Formula; Symmetry; System; Theory; Remark; Result
trigonal CaMgVI6; #149; -; DFT-LDA; -; average volume per atom 34 A^3/atom
Ga3Al2PAs4; R3m; -2.4% uniaxial strain along [11-20], other dimensions held; DFT (PBEsol); -; lowest zone-center optical phonon frequency (negative if imaginary) 44.49 cm^-1
rhombohedral YGaH6; #166; +2% equibiaxial strain in (0001); hybrid DFT (HSE06); -; calculated E_g 0.0 eV
rhombohedral ordered ZnS0.5Te0.5; #160; +1% equibiaxial strain in (10-10); PET-OMAD-S+D3(BJ) (machine-learned potential); -; "strain-induced change in total energy 1.553 meV atom⁻¹; avg. in-plane stress (+ = tension) 1.061 GPa"
trigonal KBaBiI6; #149; -; DD-PBE0; -; calculated E_g 4.6 eV
cubic RbKO; #216; -; DFT-LDA; -; average volume per atom 21 A^3/atom
Y3AlGeO8; Cm; -; DFT (r2SCAN); -; "calculated density 4.858 g/cc; nearest-neighbor distance averaged over all atoms 1.982 Å; lattice parameter along the a axis 12.82 Å; b-axis length 3.192 Å; cell parameter along the c axis 10.12 Å; lattice parameter β (conventional cell) 125.3 deg"
cubic NiPt3Al8; #221; -; r2SCAN+rVV10; -; formation energy -0.8 eV per atom
tetragonal RbK2ReO4; #82; +1.6% equibiaxial strain in (001); hybrid DFT (HSE06); -; "lattice parameter along the a axis 6.376 Å; cell parameter along the c axis 7.879 Å; calculated density 4.290 g/cc; nearest-neighbor distance averaged over all atoms 2.175 Å; shortest Re–neighbor distance in the first coordination shell 1.811 Å; maximum first-shell Re–neighbour separation r_max 1.811 Å"
hexagonal CsLuO2; #194; -; DFT (r2SCAN); without LO-TO splitting; top zone-centre optical mode 484 cm^-1
monoclinic Tl2SnPbTe3; #8; -; DFT (PBEsol); -; formation energy -0.2 eV per atom
Cd5ZnS2Te4; P3m1; -; DFT (r2SCAN); -; "lattice parameter along the a axis 4.421 Å; cell parameter along the c axis 21.73 Å; calculated density 5.428 g/cc; nearest-neighbor distance averaged over all atoms 2.637 Å"